Calculated properties

Q: What does WC give for Mo3B4 (space group Immm) (on the lattice of Cr3B4)?
A: The computed band gap is 0.00 eV.

Q: What does PET-MAD-S 1.6 (machine-learned potential) give for CdMg5 (space group P-62m)?
A: The single-crystal elastic constant C44 is 21.99 GPa, the isotropic Poisson ratio (VRH) is 0.284, the longitudinal wave speed cL in a polycrystal is 4.801 km s⁻¹, the polycrystalline transverse sound velocity is 2.637 km s⁻¹ and the Debye characteristic temperature from elastic data is 313.0 K.

Task: estimate the DFT (PBEsol) result for Hf2ZrN2 (space group R3m).
Answer: reflectance at 589 nm 55.12 %, n at 589 nm 2.665, optical constant k at λ = 589 nm 3.213, n at 193 nm 2.258 and optical constant k at λ = 193 nm 1.887

Task: estimate the r2SCAN meta-GGA result for cubic strontium tin oxide (space group Pm-3m) (remark: doubtful).
Answer: hole conductivity effective mass (directional harmonic mean) 1.029 m0

Task: estimate the r²SCAN+SOC result for Mg3Hg2Te5 (space group I-4m2) (remark: doubtful: it includes the strain energy of another functional's geometry).
Answer: formation energy per atom -0.70 eV atom⁻¹

Task: estimate the DFT-LDA result for CsRbI2O6 (space group Pm) (remark: doubtful: it includes the strain energy of another functional's geometry).
Answer: formation energy per atom -1.31 eV atom⁻¹

Q: What does r²SCAN+D3(BJ) give for C8H28F6N2O4V2 (space group P-1) (at 2 GPa)?
A: The net magnetization is 0.04 μB/atom.

Task: estimate the HSE06 hybrid DFT result for VPt4Si5 (space group P3m1) (+2.4% biaxial strain in the (0001) plane, other dimensions held).
Answer: computed band gap 0.00 eV

Task: estimate the DFT-LDA result for Zn6TiO8 (space group Fm-3m) (remark: doubtful: it includes the strain energy of another functional's geometry).
Answer: formation energy per atom -1.88 eV atom⁻¹

Q: What does r²SCAN+D3(BJ) give for 2H-tantalum(IV) selenide (space group P63/mmc) (-2.4% uniaxial strain along [1-100])?
A: The length of lattice vector c is 13.00 Å, the mass per unit volume is 8.541 g/cm^3, the average nearest-neighbor distance ⟨dNN⟩ is 2.570 Å, the minimum first-shell distance around Se is 2.570 Å, the distance from selenium to the furthest atom in its first coordination sphere is 2.593 Å and the average transverse strain is 0.552 %.
When unstrained TaSe2 (2H, P63/mmc) is measured, a = 3.43, c = 12.71 Å and the density is 8.66 g/cm³.

Q: What does RS-DDH give for Ba2Sc2O5 (space group Pbam) (at 6 GPa)?
A: The absorption edge at α = 10 μm⁻¹ is 6.174 eV, the reflectance at 589 nm is 10.71 %, the n at 589 nm is 1.973, the optical constant k at λ = 589 nm is 0.000, the n at 193 nm is 2.532 and the optical constant k at λ = 193 nm is 0.207.

Task: estimate the rVV10 result for Cd2Pb4I11Br (space group Pm).
Answer: lowest Γ-point phonon frequency excluding acoustic modes (imaginary reported as negative) 13.97 1/cm

Task: estimate the SCAN result for CaCu2Se2 (space group P-3m1).
Answer: electron band mass 0.14 m0

Task: estimate the PET-OMat-S (machine-learned potential) result for Ni2Ag2Sn3 (space group Amm2).
Answer: formation energy per atom 0.08 eV atom⁻¹

Task: estimate the HSE06 hybrid DFT result for ZrTiSnS6 (space group P3m1).
Answer: computed minimum vertical band gap 1.456 eV

Q: What does SevenNet-0 (machine-learned potential) give for V2Mo (space group P63/mmc)?
A: The single-crystal elastic constant C44 is 35.34 GPa, the isotropic Poisson ratio (VRH) is 0.443, the longitudinal wave speed cL in a polycrystal is 5.728 km s⁻¹, the polycrystalline transverse sound velocity is 1.831 km s⁻¹ and the Debye characteristic temperature from elastic data is 256.3 K.

Task: estimate the r2SCAN meta-GGA result for LiMnIrO6 (space group P-31c) (remark: doubtful).
Answer: largest on-site spin moment 2.634 μ_B and energy relative to the ordered P312 structure -1.532 meV per atom

Q: What does HSE06 hybrid DFT give for Ga8P4As3Sb (space group P3m1) (+2% uniaxial strain along [11-20], other dimensions held)?
A: The computed minimum vertical band gap is 0.211 eV.

Task: estimate the r2SCAN meta-GGA result for Mn2Co5Si (space group Pbam) (remark: doubtful: the cells may differ in a second way, such as a distortion that only some of them made, so their differences needn't come from the stated change).
Answer: net magnetization 1.73 μB/atom

Q: What does vdW-DF-C09 give for CuZn2Ge (space group P63/mmc) (on the lattice of IrZn2Ge)?
A: The computed band gap is 0.00 eV.

Task: estimate the revTPSS result for NaRhS2 (space group P-3m1).
Answer: formation energy per atom -0.76 eV atom⁻¹

Q: What does HSE06 hybrid DFT give for La2BiO2 (space group I4/mmm) (remark: doubtful: it includes the strain energy of another functional's geometry)?
A: The formation energy per atom is -2.86 eV atom⁻¹.

Q: What does rVV10 give for Ge3Cl8 (space group F-43c) (at 4 GPa)?
A: The hole conductivity effective mass (directional harmonic mean) is 5.611 m0.

Task: estimate the rigid-ion Morse (force field) result for orthopyroxene magnesium metagermanate (-0.75% biaxial strain in the (001) plane).
Answer: lowest Γ-point phonon frequency excluding acoustic modes (imaginary reported as negative) 47.13 1/cm